Calculated properties

Cd$_{3}$Zn$_{4}$S$_{7}$ (R3m)
functional: DFT-PBEsol
conduction-band effective mass: 0.14 m_0

ZrSiC2 (P63mc)
functional: GLLB-SC
conduction-band effective mass: 0.32 m_0

CaLaAgS$_{3}$ (P2$_{1}$/m)
functional: TASK
conduction-band effective mass: 0.56 m_0

AlInSi$_{2}$O$_{7}$ (C2)
functional: vdW-DF-cx
conduction-band effective mass: 0.42 m_0

SbSe$_{2}$S$_{3}$F (P1)
functional: r²SCAN+D3(BJ)
remark: doubtful
conduction-band effective mass: 0.82 m_0

K3H2F (I4/mmm)
functional: DFT-PBEsol
conduction-band effective mass: 0.85 m_0

PdIn2F6 (Fm-3m)
functional: DFT (LDA)
conduction-band effective mass: 1.15 m_0

Ga3AlP3N (Pm)
functional: mBJ
conduction-band effective mass: 0.25 m_0

Zn$_{3}$Be$_{3}$Se$_{5}$Te (P3m1)
functional: TASK
conduction-band effective mass: 0.22 m_0

FrLuTe2 (P63/mmc)
functional: r²SCAN+SOC
conduction-band effective mass: 0.44 m_0

ordered LuCuSTe$_{0.5}$Se$_{0.5}$ (Cm)
functional: DFT-PBEsol
conduction-band effective mass: 0.56 m_0

GeSb2Se4 (R-3m)
functional: SCAN
remark: doubtful: the gap is so narrow that the bands may be inverted
conduction-band effective mass: 0.15 m_0

Ag$_{2}$PtF$_{6}$ (R$\bar{3}$)
functional: DFT (LDA)
remark: doubtful: it relaxed to a cell whose proportions differ from the given one's by over 8%
conduction-band effective mass: 3.77 m_0

CaCl$_{4}$ (P$\bar{1}$)
functional: DFT-PBEsol
remark: doubtful
conduction-band effective mass: 1.06 m_0

GaBNP (P3m1), (0001) in-plane biaxial strain of -2.4%
functional: LAK
conduction-band effective mass: 0.24 m_0

SrYAgSe$_{3}$ (Cmcm)
functional: r²SCAN-L
conduction-band effective mass: 0.75 m_0

CaAl$_{2}$C$_{2}$ (P$\bar{3}$m1)
functional: DFT-PBEsol
conduction-band effective mass: 0.38 m_0

ordered SrHf$_{0.5}$Zr$_{0.5}$O$_{3}$ (Pm)
functional: DFT-HSE06
conduction-band effective mass: 0.55 m_0

BaTa$_{2}$O$_{6}$ (Pbam)
functional: LAK
conduction-band effective mass: 3.30 m_0

FrAg3S2 (P-3m1)
functional: r²SCAN+SOC
conduction-band effective mass: 0.49 m_0

NaZnAsO$_{4}$ (I$\bar{4}$)
functional: DFT-PBEsol
conduction-band effective mass: 0.44 m_0

InAlO$_{3}$ (Cmc2$_{1}$)
functional: HSE06+D3(BJ)
conduction-band effective mass: 0.33 m_0

half-Heusler TiCoSb (F$\bar{4}$3m), (001) in-plane biaxial strain of -0.75%
functional: DFT-PBEsol
remark: doubtful
conduction-band effective mass: 2.05 m_0

Ca$_{6}$Si$_{2}$SO (C2/m)
functional: r²SCAN+rVV10
conduction-band effective mass: 0.25 m_0

ordered Mg$_{0.5}$Cd$_{0.5}$Se$_{0.5}$S$_{0.5}$ (P1)
functional: rev-vdW-DF2
conduction-band effective mass: 0.16 m_0

Cs2HgSe (Fm-3m)
functional: DFT-PBEsol
conduction-band effective mass: 0.28 m_0

ordered GaP$_{0.6}$As$_{0.4}$ (Imm2)
functional: DFT-r2SCAN
remark: doubtful
conduction-band effective mass: 0.19 m_0

ordered Cd$_{0.75}$Hg$_{0.25}$S$_{0.25}$Te$_{0.75}$ (Pm)
functional: DFT-r2SCAN
conduction-band effective mass: 0.07 m_0

LiZrRuP (F$\bar{4}$3m)
functional: DFT-PBEsol
remark: doubtful
conduction-band effective mass: 0.43 m_0

Al4CO4 (I-4)
functional: DFT-r2SCAN
conduction-band effective mass: 0.36 m_0

GePb$_{2}$Te$_{3}$ (P$\bar{3}$m1)
functional: HLE17
remark: doubtful
conduction-band effective mass: 0.16 m_0

Rb4SeSO6 (No. 156)
functional: r²SCAN+D3(BJ)
conduction-band effective mass: 2.15 m_0